Simulation summary

| formula | case | theory | remark | log10 k$_r$ (s⁻¹, ZPE-corrected, T = 125 °C) | log10 k$_r$ (s⁻¹, ZPE-corrected, T = 400 °C) |
|---|---|---|---|---|---|
| hollow-site C adatom dangling bond backed by three Si near the SiO$_2$/4H-SiC interface on the polar faces (model 3) | 0.5 Å into the amorphous SiO2 from interface 1, the Si face, (0001), of 4H-SiC against SiO2, total charge 0, reaction: C• + H2 → C-H + H | LC-ωPBE + transition-state theory with a kT/h prefactor | one path at one site in one model; the products have a lower arrangement; the same calculation in HSE06 missed its lab check | 6.1 | 9.1 |
| O vacancy (V_O) near the interface in La-doped HfO$_2$ on SiO$_2$ on Si(001) | 0.3 Å into the amorphous SiO2 from interface 3, the second interface of SiO2 with HfO2, total charge 0, reaction: the O vacancy + H2 → 2 H on its cations | r²SCAN+rVV10 + transition-state theory with a kT/h prefactor | one path at one site in one model; not checked against measurements | -2.1 | 4.2 |
| SiO2 on Si(001) | Si dangling bond (backed by three Si, a model of the Pb1 centre) near the interface, 0.6 Å into the Si from interface 2, total charge 0, reaction: Si-H + H2S → Si-SH + H2 | HSE06 + transition-state theory with a kT/h prefactor | one path at one site in one model; not checked against measurements | -10.7 | -0.8 |